{"compound": "GaPd2Sr2", "space_group": "Fdd2, orthorhombic", "method": "HSEsol", "electronic DOS in a window of about ±0.4 eV centered on the Fermi energy [states/eV per atom]": 0.414}
{"compound": "Hf2Zr2FeCoNi2", "space_group": "Amm2", "system": "2 + 2 superlattice", "method": "DFT (PBEsol)", "electronic DOS in a window of about ±0.4 eV centered on the Fermi energy [states/eV per atom]": 0.858}